At the mTASK level, triclinic cesium rubidium bismuth oxide CsRbBi2O5 in P1, no. 1 shows a mean electron effective mass of 1.41 electron masses.
At the PBEsol level, Mg2Zn3S3Te2 in R3m shows a mean electron effective mass of 0.18 electron masses.
At the r2SCAN+SOC level, Fr2RbNbTe4 in I-42m shows a mean electron effective mass of 0.83 electron masses.
At the SOGGA11 level, triclinic ordered AgAl0.5Ga0.5ClBr3 in P1, no. 1 shows a mean electron effective mass of 0.74 electron masses.
According to PBEsol, monoclinic scandium indium aluminum nitride ScIn3Al3N7 in Cm, no. 8 has a mean electron effective mass of 0.22 electron masses.
According to PBEsol, triclinic ruthenium osmium phosphide Ru2OsP12 in P1, no. 1 has a mean electron effective mass of 0.48 electron masses.
According to r2SCAN+rVV10, an isolated sheet of rhombohedral tin sulfide SnS2 in R-3m, no. 166 (layer count 1) has a mean electron effective mass of 0.37 electron masses.
At the r²SCAN level, orthorhombic ordered Sc0.2In0.2Ga0.2Al0.4N in C2221, no. 20 shows a mean electron effective mass of 0.32 electron masses.
According to r²SCAN, monoclinic strontium calcium vanadium oxide Sr2CaV2O8 in Cm, no. 8 (remark: doubtful) has a mean electron effective mass of 2.37 electron masses.
At the r²SCAN level, monoclinic ordered ZnSi0.75Ge0.25O3 in Cm, no. 8 shows a mean electron effective mass of 0.42 electron masses.
At the PBEsol level, orthorhombic magnesium manganese selenide Mg2MnSe3 in Imm2, no. 44 (remark: not the ground state) shows a mean electron effective mass of 1.78 electron masses.
According to TASK, an isolated sheet of rhombohedral tin zirconium oxide SnZrO3 in R-3, no. 148 (number of layers: 3) has a mean electron effective mass of 1.90 electron masses.